Calculated properties

We ran hybrid DFT (HSE06) on Hf2TiCrN4 (space group Imma) and found that its calculated band gap is 0.00 eV. We ran DFT (r2SCAN) on Ti4Ir2Si3Ge (space group Imma) and found that its calculated band gap is 0.00 eV. We ran DSH on ordered Sc0.2In0.6Al0.2N (space group Imm2) ((001) biaxial strain, ε = +1%) and found that its calculated band gap is 1.78 eV. When CoGeO3 (space group Cmcm) (on the lattice of MnGeO3) is calculated with vdW-DF-cx, the calculated band gap is 0.00 eV. When Ca2RuCoSn4 (space group Amm2) ((001) in-plane biaxial strain of +1.5%, no out-of-plane cell relaxation) is calculated with DFT (r2SCAN), the calculated band gap is 0.00 eV. We ran r2SCAN+D3(BJ)-ATM on C6H18BGaO (space group P2_1/c) (under 1 GPa) (remark: doubtful: the cell isn't fully relaxed) and found that its calculated band gap is 6.15 eV. We ran TASK on rhombohedral Bi (space group R-3m) (-2% biaxial strain in the (10-10) plane) and found that its calculated band gap is 0.00 eV. When unstrained Bi (R-3m) is measured, the smallest direct gap is 0.01 eV (0 K, L-point gap of a semimetal, indirect band overlap). When CaSnSb2O8 (space group Cmmm) is calculated with B3PW91, the calculated band gap is 2.71 eV. We ran DFT-PBEsol on Ni4GaGe3 (space group R3) and found that its calculated band gap is 0.00 eV. When ilmenite CdSnO3 (space group R-3) (uniaxial [1-100] strain of -2.4%) is calculated with GW (G₀W₀@HSE06), the calculated band gap is 3.15 eV. In the lab, unstrained CdSnO3 (ilmenite, R-3) shows a band gap of 3.07 eV. We ran hybrid DFT (HSE06) on HgGeTe (space group C2/m) (at 0.5 GPa) and found that its calculated band gap is 0.00 eV. When TlSnSbBr6 (space group P312) ((0001) biaxial strain, ε = -2.4%) is calculated with TASK, the calculated band gap is 3.16 eV. When MnAl (space group P4/mmm) (uniaxial [110] strain of -1.5%) is calculated with DFT-PBEsol, the calculated band gap is 0.00 eV. When ordered MgS0.25Se0.75 (space group Pmn2_1) is calculated with DFT (r2SCAN), the calculated band gap is 3.52 eV. We ran r2SCAN50 on CrF6 (space group R-3) (under 2 GPa) and found that its calculated band gap is 6.05 eV. We ran DFT-PBEsol on TiNi2Ga (space group P4/mmm) (with the lattice vectors of TiNi2Al) and found that its calculated band gap is 0.00 eV. When BaMgAg (space group P4/nmm) is calculated with sX-LDA, the calculated band gap is 0.00 eV. We ran rev-vdW-DF2 on IrAl (space group P213) and found that its calculated band gap is 0.00 eV. When C3H12AlN (space group R3m) (with the lattice vectors of C3H12GaN) is calculated with rVV10, the calculated band gap is 5.24 eV. We ran hybrid DFT (HSE06) on TiZr6Bi (space group P-3) and found that its calculated band gap is 0.00 eV. When PtSbSe (space group P2_13) is calculated with MS-PBEl, the calculated band gap is 0.00 eV. When Pb3ZnS4 (space group Pmn2_1) is calculated with hybrid DFT (HSE06), the calculated band gap is 1.65 eV. When NbTi2Te6 (space group C2/m) is calculated with rVV10, the calculated band gap is 0.00 eV. We ran DFT (r2SCAN) on Hf2CrRh (space group P4/mmm) and found that its calculated band gap is 0.00 eV. When MgCu2SiSSe3 (space group Cm) ((001) biaxial strain, ε = -0.8%) is calculated with DFT (LDA), the calculated band gap is 0.88 eV. We ran HSEsol on FeIn4 (space group Im-3m) and found that its calculated band gap is 0.00 eV. We ran HSE06+D3(BJ) on C4N5Te3 (space group P-1) (under 4.5 GPa) and found that its calculated band gap is 0.00 eV. We ran hybrid DFT (HSE06) on MgIn2Se2S2 (space group C2) and found that its calculated band gap is 2.35 eV. When ordered HfSe1.8Te0.2 (space group P3m1) ((0001) in-plane biaxial strain of +2%, no out-of-plane cell relaxation) is calculated with r2SCAN+D3(BJ) (remark: doubtful: the gap is so narrow that the bands may be crossed or inverted), the calculated band gap is 0.08 eV. We ran hybrid DFT (HSE06) on NbSe (space group Cmcm) (with the lattice vectors of VSe) and found that its calculated band gap is 0.00 eV. When Ta3O8 (space group Pmma) is calculated with optB88-vdW, the calculated band gap is 0.00 eV. When A15 Zr3Sn is calculated with hybrid DFT (HSE06), the calculated band gap is 0.00 eV. When it is measured, the band gap is 0 eV (A15, a metal, no gap).